[HSE06] 4H-SiC (P63mc, #186), rhodium at the silicon position (Rh_{Si}), lowest formation energy configuration for each q (remark: not checked against measurements): P_min (q = -1, EF at VBM), lowest principal value of the elastic dipole tensor Pij (P > 0 for expansion) = 2.6 eV, elastic dipole P_mid (intermediate eigenvalue, positive for outward expansion of the crystal), charge -1, EF = VBM = 9.9 eV, P1 in the -1 charge state for EF = Ev (elastic dipole principal values ordered P1 ≥ P2 ≥ P3, positive for dilatation of the crystal) = 14.5 eV
[HSE06] monoclinic HfO2 (P21/c, #14), interstitial molybdenum atom (Mo_{i}), at the energy minimum of the migration path (remark: a rival form or path lies close; the supercell may bias an open shell's anisotropy; not checked against measurements): P_min (q = +2, EF at VBM), lowest principal value of the elastic dipole tensor Pij (P > 0 for expansion) = -3.5 eV, elastic dipole P_mid (intermediate eigenvalue, positive for outward expansion of the crystal), charge +2, EF = VBM = 15.2 eV, P1 in the +2 charge state for EF = Ev (elastic dipole principal values ordered P1 ≥ P2 ≥ P3, positive for dilatation of the crystal) = 22.7 eV
[r²SCAN] wurtzite AlN (P63mc), Si on Al's site next to a vacancy of N, in its lowest form at each charge (remark: not checked against measurements): P_min (q = -1, EF at VBM), lowest principal value of the elastic dipole tensor Pij (P > 0 for expansion) = -7.5 eV, elastic dipole P_mid (intermediate eigenvalue, positive for outward expansion of the crystal), charge -1, EF = VBM = 0.3 eV, P1 in the -1 charge state for EF = Ev (elastic dipole principal values ordered P1 ≥ P2 ≥ P3, positive for dilatation of the crystal) = 2.8 eV